Calculated properties

At the a collision-limit estimate on ωB97M(2)//PBE0-D3(BJ) level, the gas-phase reaction Zr(MeCp)2Me(OMe) → Zr(MeCp)2Me + OMe (remark: not checked against measurements) shows a log10 of an upper bound on the high-pressure rate constant in s⁻¹ (200 °C) of -27.9, a log10 of an upper bound on the high-pressure rate constant in s⁻¹ (300 °C) of -19.6 and a log10 of an upper bound on the high-pressure rate constant in s⁻¹ (400 °C) of -13.8.
According to DFT-PBEsol, the band of the O-H stretch of OH bonded to Si (the lower in wavenumber of 2 such; one mode per cell) on NH2/OH/NH-terminated amorphous Si2N2O (1.7, 3.4 and 3.4 groups/nm², respectively) (1.2 nm² per periodic cell) (remark: one small patch, and a learned potential made the glass) has a mean length of the stretching bonds of 0.985 Å.
According to DFT-r2SCAN, an O atom (of a hydroxyl; neighbours Ga at 1.98 Å (which has 5 O), Ga at 2.10 Å (5 O), In at 2.14 Å (6 O); H at 1.005 Å; 1.01 Å from the defect) at interstitial H (charge +1; as a hydroxyl; nearest metals Ga at 2.5 Å, Ga at 2.6 Å, In at 2.7 Å, In at 2.8 Å and In at 2.9 Å) in amorphous indium gallium oxide with an atomic In:Ga ratio of 2:1 (remark: such values missed their lab check; a learned potential made the glass) has a quadrupole coupling C_Q of ¹⁷O of -4.33 MHz and a field-gradient asymmetry η of 0.35.
At the optB88-vdW//rev-vdW-DF2 level, the H-transfer step from adsorbed CH2C(CH)OH to the Cu(111) surface, CH2C(CH)OH* → CH2C(CH)O* + H* (remark: the same calculation in rev-vdW-DF2 missed its lab check) shows an activation barrier from the adsorbed reactant of 1.32 eV.
According to DFT-HSE06, Li on Zn's site next to interstitial H in InGaZnO4 (P2/m) (Ga and Zn ordered in rows, charge +1, spin 1/2, about C1 symmetry, nucleus: O with 2 Ga at 1.91 to 2.11 Å and 2 Zn at 1.97 to 2.02 Å, 2.65 Å from the atom with the most spin) has a net p spin on the atom (in its PAW sphere) of 0.052 electrons.
At the HISS level, a Pd dopant on a Si site (Pd_Si) in 4H-SiC (Si(h) site, total magnetization 0 μ_B (q = +2) and 1 μ_B (q = +1)) (remark: this method missed its lab check) shows a transition level above valence band (+2/+1) of 0.46 eV and a transition level below conduction band (+2/+1) of 3.22 eV.
At the r2SCAN+rVV10 level, the etch step (*Si)2GeCl2 + Cl(g) → (*Si)GeCl3 + *Si• (Cl• breaking the Ge-Si back bond, from the Ge side; once the site has reacted with 1 Cl2) on 2×1-reconstructed Si0.5Ge0.5(100) surface, one Cl per dimer atom (1.22 nm² cell, Ge site starting with 2.14 and 2.24 Å bonds to Cl and 2.37 and 2.46 Å bonds to Si) (remark: includes the strain of a crowded layer; its electronic state is in doubt; one random arrangement of the alloy; the etchant has already bound at the start; the saddle may be that of another motion; without the halogen atom's spin-orbit coupling) shows a zero-point correction to the transition-state energy (relative to the separated reactants) of 0.00 eV.
According to HSE06 on r2SCAN geometries, an O atom (bonded to 1 In, 1 Ga and 1 Zn; 2.43 Å from the defect) at interstitial H (charge -1; as a hydroxyl; nearest metals Zn at 2.3 Å, Zn at 2.5 Å, In at 2.5 Å, In at 2.8 Å and Ga at 3.0 Å) in amorphous phase of In-Ga-Zn-O with 3:1:1 cation stoichiometry (remark: such values missed their lab check; a learned potential made the glass; metals trap two of the electrons, and in HSE06 such forms are almost never as stable as charge +1; includes a lasting rearrangement of the glass) has a quadrupole coupling C_Q of ¹⁷O of -3.86 MHz.
According to r2SCAN + transition-state theory with r2SCAN vibrations, a Si self-interstitial (Si_i) in orthorhombic Ni2Si (Pnma, orthorhombic) (remark: this method missed its lab check on diffusion in compounds; its lowest form is Si on Ni's site plus Ni interstitial) has a log10 of the defect's own diffusion coefficient in cm²/s at 300 °C (along b) of -8.8.
According to DFT-r2SCAN, S substituted for Al at the (211) twin boundary of θ-phase CuAl2 (substitutional at an Al site 2.4 Å from the GB plane, one solute per 0.74 nm²) (remark: not checked against measurements; the solute relaxes over 1 Å off that site) has a segregation energy from a substitutional site in bulk CuAl2 (negative if bound) of -0.17 eV.
According to PBEsol ΔSCF on r2SCAN+rVV10 geometries, a C atom (in C4H8O; bonded to H, O and C, and to C of the surface) of reacted butanal (turned into C5H11O (with CH3 from the slab, on Si)) on amorphous SiO2 with 4.1 Si-CH3 per nm² (coverage 0.69 per nm²) (remark: its lab check passed, but had no case like this; one small patch, and a learned potential made the glass; other products may be lower) has a core-level C 1s binding energy (from the vacuum level of the adsorbate-free surface, calibrated to one measured line) of 291.02 eV.
According to ωB97M-V without VV10//ωB97X-D3(BJ), gaseous Rh(MeCp)(C2H4) (name: (ethylene)(methylcyclopentadienyl)rhodium) has a dipole moment of 1.00 D.
According to rev-vdW-DF2, the elementary step CHOH* + * → COH* + H* on tetragonal MoSi2(112) with Si termination (remark: not checked against measurements; the surface itself rearranges) has a reaction energy (each species adsorbed separately) of -0.01 eV.
According to detailed balance with unit sticking on rev-vdW-DF2, adsorbed SiCl3F on Si-terminated tetragonal WSi2(112) (remark: this method missed its lab check on binding energies) has a log10 of the desorption rate constant in s⁻¹ (200 °C) of 12.5, a log10 of the desorption rate constant in s⁻¹ (300 °C) of 13.0 and a log10 of the desorption rate constant in s⁻¹ (400 °C) of 13.4.
According to rev-vdW-DF2, the reaction MoOF2* → MoOF* + F* on Mo(111) (remark: this method puts whole depositions too far uphill) has a reaction energy (each species adsorbed separately) of 0.10 eV.
At the transition-state theory on ωB97M-V//r2SCAN+rVV10 level, the reaction O-H* + Ta(NMe2)5 → O-Ta(NMe2)4* + HNMe2 (first ligand exchange) on hydroxylated monoclinic HfO2(-111) with 2.3 terminal and 2.3 bridging OH/nm² (in-plane supercell area 1.31 nm²) (remark: r2SCAN+rVV10 missed its lab check on barriers; a barrierless path may exist; the products lie above the transition state) shows a log10 of the rate constant of crossing the barrier in s⁻¹ (from the adsorbed state, 100 °C) of 11.6, a log10 of the rate constant of crossing the barrier in s⁻¹ (from the adsorbed state, 200 °C) of 11.9, a log10 of the rate constant of crossing the barrier in s⁻¹ (from the adsorbed state, 300 °C) of 12.0 and a log10 of the rate constant of crossing the barrier in s⁻¹ (from the adsorbed state, 400 °C) of 12.1.